Calculated properties

When an S atom (in CH3O3S; bonded to 3 O and C) of reacted MeSO3H (split into CH3O3S (on Al) and H (on O)) on amorphous Al2O3 with 7.2 OH groups/nm² (coverage 0.90 per nm²) is calculated with PBEsol ΔSCF on r2SCAN+rVV10 geometries (remark: not checked against measurements; one small patch, and a learned potential made the glass; the surface is metastable, as it has a lower form; other products may be lower), the core-level S 2p3/2 binding-energy shift (relative to S bonded to 3 O and C in gaseous MeSO3H) is -0.95 eV.

When an S atom (bonded to 2 C) of intact adsorbed thiophene on clean Si(100)-p(2×2) surface with asymmetric dimers (coverage 0.85 per nm²) is calculated with PBEsol ΔSCF on r2SCAN+rVV10 geometries (remark: not checked against measurements), the core-level S 2p3/2 binding-energy shift (relative to S bonded to 2 C in gaseous thiophene) is -2.42 eV.

When an S atom (bonded to 2 H, and to Mo of the surface) of intact adsorbed H2S on Mo(110), with half a layer of O in threefold hollows (2×1) (coverage 0.89 per nm²) is calculated with r2SCAN ΔSCF on r2SCAN+rVV10 geometries (remark: not checked against measurements; at best metastable, as a reacted form is lower), the core-level S 2p3/2 binding-energy shift (relative to S bonded to 2 H in gaseous H2S, after adding the adsorbate-free surface's work function) is -0.97 eV, the initial-state part of the S 2p3/2 shift (relative to S bonded to 2 H in gaseous H2S, after adding the adsorbate-free surface's work function) is 2.31 eV and the final-state (screening) part of the S 2p3/2 shift (relative to S bonded to 2 H in gaseous H2S, after adding the adsorbate-free surface's work function) is -3.28 eV.